Compound & Symmetry & System & Theory & Remark & Result \\
\hline
MgRuIn2 & Cmcm & Fe substituting for Ru, 1 in 6 & hybrid DFT (HSE06) & - & substitution energy 0.81 eV \\
ordered Mg₀.₇₅Cd₀.₂₅O & Pmn2₁ & copper substituting for magnesium (CuMg) (site 2 of 2), substitution level 1/12 & r2SCAN+D3(BJ) & - & calculated widest gap near the Fermi level 0.750 eV; calculated gap between filled and empty levels 0.750 eV \\
AgRhTi₄ & P4/mmm & (110) face, 4.2 Å thick & HISS & - & density of states within about 0.2 eV of the Fermi level 0.953 states/eV per atom \\
Ta2WMoO11 & R3m & sheet, 2 layers & DFT (LDA) & - & calculated smallest direct gap 2.676 eV \\
MoNi2Si3 & R3m & - & DFT-PBEsol & - & volume 13.5 Å³ per atom \\
B2 RuV & - & (110) face, 16.8 Å thick & hybrid DFT (HSE06) & doubtful: it includes the strain energy of another functional's geometry & surface energy 2.38 J/m² \\
CuAg₈ & - & (100)-cut slab, thickness ≈ 9 Å, indexed as {731} in the underlying cubic cell, Au substituted for the outermost Ag & hybrid DFT (HSE06) & - & work function 4.42 eV \\
Ga₃In₂AsSb₄ & Imm2 & (010) face, 6.6 Å thick & HISS & - & electron affinity 4.49 eV \\
InYSe₂ & R3̄m & - & DFT-PBEsol & - & bulk modulus 43 GPa \\
AgMo₆ & Fmmm & (010) face, 4.4 Å thick & DFT (r2SCAN) & - & work function 4.39 eV \\
Ag₈Mn & I4/mmm & - & PET-OMat-S (machine-learned potential) & - & bulk modulus 84 GPa \\
BiInMg₂ & Pmmn & - & hybrid DFT (HSE06) & - & calculated band gap 0.00 eV \\